Crystal, Case, Method, Remark, Reaction enthalpy at 298 K [eV]
reaction Ni(CO)4(g) + SiH3N(CH3)2(g) → NiSi(s) + CH3NCH2(g) + 4 CO(g) + 2 H2(g), -, ωB97M-V with measured sublimation enthalpies and rev-vdW-DF2's formation energy of the solid, this method missed its lab check, 1.00
Ir(s) formation from IrF6(g) and 3 HCOOH(g) with 3 CO2(g) and 6 HF(g) as by-products, -, CCSD(T) with measured sublimation enthalpies, -, -8.30
reaction Mo(acac)3(g) + 4 chd(g) → Mo(s) + 7/2 cyclo[CH2CH2CH2CH2CHCH](g) + 3 CH3CCC(CH3)O(g) + 3 CO(g), "acac: acetylacetonate, chd: 1,3-cyclohexadiene", ωB97M(2) with measured sublimation enthalpies, the same calculation in ωB97M-V missed its lab check, 5.17
reaction 3 MoO2Br2(g) + 10 SiCl4(g) + 20 H2(g) → Mo3Si(s) + 3 SiBr2(g) + 6 SiO(g) + 40 HCl(g), -, ωB97M(2) with measured sublimation enthalpies and rev-vdW-DF2's formation energy of the solid, the same calculation in ωB97M-V missed its lab check, 37.12
reaction Pt(CH3)3Cp(g) + SiH4(g) → PtSi(s) + CpH(g) + 3/2 C2H4(g) + 3 H2(g), -, CCSD(T) with measured sublimation enthalpies and rev-vdW-DF2's formation energy of the solid, -, -1.77
reaction RuH2(PF3)4(g) + SiH3N(CH3)2(g) → RuSi(s) + 4 PF3(g) + CH3NCH2(g) + 3 H2(g), -, ωB97M-V with measured sublimation enthalpies and rev-vdW-DF2's formation energy of the solid, this method missed its lab check, 1.98
reaction Co(acac)2(g) + Si2H6(g) → CoSi2(s) + 3 C2H2(g) + 4 CO(g) + 7 H2(g), acac: acetylacetonate, ωB97M(2) with measured sublimation enthalpies and rev-vdW-DF2's formation energy of the solid, the same calculation in ωB97M-V missed its lab check, 8.78
reaction Ta(CH3)3Cl2(g) + 4 [Al(CH3)2Cl]2(g) → Al3Ta(s) + 5 Al(CH3)Cl2(g) + 14 CH3(g), -, ωB97M(2) with measured sublimation enthalpies and rev-vdW-DF2's formation energy of the solid, the same calculation in ωB97M-V missed its lab check, 28.06